DFT results

* supported cluster of 3 gold atoms on bare β-Mo2N(001), unreacted on the surface: RPBE (remark: the same calculation in r2SCAN+rVV10 missed its lab check; the program warned about an electronic state; the flat form isn't level) energy of the heaped or upright form less the flat-lying form 1.95 eV
* electron-impact cracking of SiClI3 gas to SiClI2⁺ + I + 2e⁻: ωB97M-V//ωB97X-D3(BJ) (remark: not checked against measurements) 0 K thermochemical threshold energy 10.23 eV
* bare TiN(100), reaction [CHO2]* + MoO2Cl2 → Cl* + [CHO2]MoO2Cl* at a full inhibitor layer of HCOOH (bound by HCOOH → CHO2* + ½ H2; 5.6 per nm²), 1.78 nm² cell, gas at 10 Pa: transition-state theory on optB88-vdW//r²SCAN+rVV10 (remark: not checked against measurements; from a constrained structure, not a true saddle; in the adsorbed product the ligand only bridges to the surface; the constraint may raise the top; with estimated vibrations) log10(k_rev/s⁻¹) at 400 °C 8.5
* oxygen vacancy in amorphous In–Zn–O (In:Zn = 1:1), structure 6, 162 atoms per cell: DFT (r2SCAN) (remark: a learned potential made the glass; not checked against measurements) average site energy over all O sites, referenced to the lowest-energy configuration found, q = +2, local relaxation only 1.25 eV, site-to-site standard deviation of the energy across all O sites, charge state +2, local relaxation only 0.57 eV